When a neutral missing nitrogen atom (v_N) in ScHf4N5 in R-3m, #166 is calculated with r2SCAN meta-GGA, the change of the net moment by a vacancy is 0.00 μB.